{"formula": "WNi2Au", "sg": "P4/mmm", "xc": "PBEsol", "θD^el [K]": 323.6}
{"formula": "Si3GeSn2", "sg": "I-4m2", "xc": "PBEsol", "θD^el [K]": 352.3}
{"formula": "orthorhombic NbVFe", "sg": "Imma", "xc": "HSE06", "θD^el [K]": 434.8}
{"formula": "rhombohedral Be2CdZnSe4", "sg": "R3m", "xc": "PBEsol", "θD^el [K]": 296.1}